First-principles data

crystal, space group, case, method, remark, result
C1 Cr1 Mo1 N1, "P3̄m1, #164", -, PET-OMat-S (machine-learned potential), -, elastic tensor component C44 277.9 GPa; ν_H 0.218; polycrystalline longitudinal elastic wave velocity v_l 9.402 km s⁻¹; transverse wave speed c_T in a polycrystalline solid 5.648 km s⁻¹; θ_D^el 888.4 K
Cd3 Co1 Mg2, "R3̄m, #166", -, optPBE-vdW, -, "near-Fermi-level density of states (DOS, window half-width ≈ 0.4 eV) 0.646 states/eV per atom; near-E_F spin polarization -31.32 %; maximum atom-resolved spin moment 0.807 μ_B"
Co1 Ta1, "Pm3̄m, #221", -, MACE-MPA-0 (machine-learned potential), not the ground state, volume per atom 14 Å³ per atom
rocksalt zinc(II) sulfide, "Fm3̄m, #225", -, PBEsol, -, "near-Fermi-level density of states (DOS, window half-width ≈ 0.4 eV) 0.275 states/eV per atom"
CaPd2SiP, I4mm, -, PBEsol+DMFT, -, maximum PM-phase persistent d-shell moment 0.006 μ_B; highest instantaneous on-site magnetic moment of the d electrons 0.703 μ_B; ratio of the quasiparticle effective mass to the band mass 1.015
As1 Cu3 P1 Y1, "P3m1, #156", 1/1 superlattice, HSE06, -, "near-Fermi-level density of states (DOS, window half-width ≈ 0.4 eV) 0.048 states/eV per atom"
ordered Ta₀.₅Nb₀.₅N, "Pmma, #51", 3/3 superlattice, r²SCAN, -, volume per atom 11 Å³ per atom
Ba2H2O2BrCl, P3m1, 2 + 2 superlattice, r2SCAN+D3(BJ), -, electron band mass 0.41 m_e